Simulation summary

Formula, Space group, Theory, Remark, B/G, Longitudinal sound velocity v_L [km/s], Shear wave velocity [km/s], Mean sound speed [km/s], Debye temp. [K], Amorphous limit of the lattice thermal conductivity [W m-1 K-1]
Sc4GeN2S, P-6m2, r2SCAN, "metallic, and in good metals electrons carry most of the heat", 1.43, 7.84, 4.72, 5.22, 632, 1.6
Sc4Rh5Ga, P4/mmm, r2SCAN, "metallic, and in good metals electrons carry most of the heat", 2.34, 5.61, 2.93, 3.28, 388, 1.0
W2Mn3Si, R-3m, r2SCAN, "metallic, and in good metals electrons carry most of the heat", 1.60, 6.16, 3.60, 3.99, 509, 1.4
La6AlSi2, Immm, r2SCAN, "metallic, and in good metals electrons carry most of the heat", 1.79, 3.63, 2.05, 2.28, 217, 0.44
SrCa3Ir, C2/m, r2SCAN, "metallic, and in good metals electrons carry most of the heat", 1.64, 3.62, 2.10, 2.33, 211, 0.40
Sc4Ni2Cu, R-3m, r2SCAN, "metallic, and in good metals electrons carry most of the heat", 3.12, 5.13, 2.43, 2.74, 312, 0.82
Bi4As3Te, Pm, r2SCAN+rVV10, "metallic, and in good metals electrons carry most of the heat", 2.89, 2.74, 1.34, 1.50, 145, 0.32
SnF3, C2/c, r2SCAN, -, 0.95, 2.70, 1.79, 1.95, 232, 0.56
YRhIrGa2, I-4m2, r2SCAN, "metallic, and in good metals electrons carry most of the heat", 2.63, 4.62, 2.32, 2.60, 298, 0.76
Sr4Pt2Ga3, C2/m, r2SCAN, "metallic, and in good metals electrons carry most of the heat", 2.06, 3.25, 1.77, 1.97, 195, 0.42
Fe2AsS3, Pm, r2SCAN, -, 1.21, 7.33, 4.59, 5.06, 622, 1.6
Ca6Rh2N, P21/c, r2SCAN, "metallic, and in good metals electrons carry most of the heat", 2.15, 4.44, 2.38, 2.66, 270, 0.60